First-principles data

Crystal; Symmetry; System; Functional; Remark; Result
Hf2TiS6; P-3m1; +1.6% biaxial strain in the (0001) plane; PBE+D3(BJ); -; (0001) out-of-plane strain -0.623 %
bismuth arsenate (BiAsO4); I-4; -; MACE-MPA-0 (machine-learned potential); without LO-TO splitting; top zone-centre optical mode 790 1/cm
ScGaN2; P-3m1; on the lattice of ScInN2; hybrid DFT (HSE06); -; calculated energy gap 1.48 eV
SnGeSi6; R3m; -; PET-MAD-S 1.6 (machine-learned potential); -; lowest zone-centre optic mode frequency (negative when imaginary) 99.81 1/cm
Sn2Si3CGe4; Imm2; +1% biaxial strain in the (001) plane; vdW-DF; -; volume per atom 24.0 Å3/atom
MoSTe; F-43m; -; DFT (r2SCAN); -; DOS within ~0.4 eV of EF 0.672 states/eV per atom
In3GaSe3S; P3m1; -1.5% biaxial strain in the (0001) plane; DFT (LDA); -; volume per atom 25.9 Å3/atom
tungsten disulfide (WS2); -; two-dimensional crystal, +1.6% uniaxial strain in its plane, at right angles to a shortest lattice vector; HSE06@PBE; -; VBM depth below vacuum 5.92 eV